Computed values

crystal  symmetry  case  theory  result
rhombohedral BaTiO3  R3m  -2.4% uniaxial strain along [1-100], other dimensions held  PET-OMat-S+D3(BJ) (machine-learned potential)  energy relative to the unstrained cell 6.373 meV/atom; uniaxial stress, positive in tension -6.662 GPa
TiGeSi2O8  Immm  -1.6% biaxial strain in the (001) plane  DFT (r2SCAN)  energy relative to the unstrained cell 12.05 meV/atom; mean in-plane stress, positive in tension -14.16 GPa
triclinic yttrium scandium tungsten oxide (YSc5WO12)  P1  +1% (001) biaxial strain  DFT (r2SCAN)  energy relative to the unstrained cell 2.134 meV/atom; mean in-plane stress, positive in tension 2.871 GPa
trigonal Hf2SnS2Se4  P3m1  ε_[11-20] = +2%, uniaxial  MACE-MPA-0+D3(BJ) (machine-learned potential)  energy relative to the unstrained cell 3.069 meV/atom; uniaxial stress, positive in tension 2.043 GPa
rhombohedral Cd2Mg3S2Te3  R3m  +2% (0001) biaxial strain  rSCAN  energy relative to the unstrained cell 5.445 meV/atom; mean in-plane stress, positive in tension 1.500 GPa
t-selenium  -  -1% (10-10) biaxial strain  r2SCAN+D3(BJ)  energy relative to the unstrained cell 0.803 meV/atom; mean in-plane stress, positive in tension -0.468 GPa
Pb2SnSTe2  P3m1  +1.6% biaxial strain in the (0001) plane, other dimensions held  r2SCAN+rVV10  energy relative to the unstrained cell 4.925 meV/atom; mean in-plane stress, positive in tension 1.544 GPa
2H-barium nickelate  -  +0.75% (10-10) biaxial strain  optB86b-vdW  energy relative to the unstrained cell 0.740 meV/atom; mean in-plane stress, positive in tension 1.587 GPa